Compound & Space group & Theory & Result \\
\hline
rhombohedral As2 Ca1 In2 & No. 166 & r2SCAN+rVV10 & centre of gravity of the occupied As 4p states with respect to the top of the valence band -3.15 eV \\
In5BrCl4 & I4/m & r2SCAN+rVV10 & centre of gravity of the occupied Cl 3p states with respect to the top of the valence band -3.84 eV \\
monoclinic La1 Na2 Sc1 Te4 & No. 10 & r2SCAN+rVV10 & centre of gravity of the occupied Te 5s states with respect to the top of the valence band -10.16 eV; n(Te 5p) per atom summed over filled states 4.8; centre of gravity of the occupied Te 5p states with respect to the top of the valence band -1.76 eV \\
rhombohedral I6 K1 Na2 Sb1 & No. 146 & r2SCAN+rVV10 & centre of gravity of the occupied I 5p states with respect to the top of the valence band -1.23 eV \\
monoclinic Cl6 In1 Na1 Rb2 & No. 14 & r2SCAN+rVV10 & centre of gravity of the occupied Cl 3p states with respect to the top of the valence band -0.98 eV \\
monoclinic Cr1 Cu1 Hf1 S4 & No. 3 & r²SCAN & centre of gravity of the occupied S 3p states with respect to the top of the valence band -3.48 eV \\
monoclinic Co1 I4 Rb1 Tl1 & No. 11 & r2SCAN+U+rVV10 & centre of gravity of the occupied Co 3d states with respect to the top of the valence band -3.51 eV; n(I 5p) per atom summed over filled states 5.5; centre of gravity of the occupied I 5p states with respect to the top of the valence band -1.21 eV \\
Na2Ag2PuSe4 & C2/m & r²SCAN & centre of gravity of the occupied Se 4p states with respect to the top of the valence band -2.29 eV \\
rhombohedral Bi1 Sc1 Te3 & No. 160 & r2SCAN+rVV10 & centre of gravity of the occupied Te 5s states with respect to the top of the valence band -10.90 eV; n(Te 5p) per atom summed over filled states 4.5; centre of gravity of the occupied Te 5p states with respect to the top of the valence band -2.49 eV \\
orthorhombic Ba11 Ga1 Sb9 & No. 45 & r2SCAN+rVV10 & centre of gravity of the occupied Sb 5s states with respect to the top of the valence band -8.20 eV; n(Sb 5p) per atom summed over filled states 4.6; centre of gravity of the occupied Sb 5p states with respect to the top of the valence band -1.34 eV \\
PtGeSe4 & C2/m & r2SCAN+rVV10 & centre of gravity of the occupied Se 4p states with respect to the top of the valence band -3.15 eV \\
tetragonal Cl3 Cs2 I1 Sn1 & No. 107 & r2SCAN+rVV10 & centre of gravity of the occupied I 5p states with respect to the top of the valence band -2.18 eV; n(Cl 3p) per atom summed over filled states 5.6; centre of gravity of the occupied Cl 3p states with respect to the top of the valence band -3.71 eV \\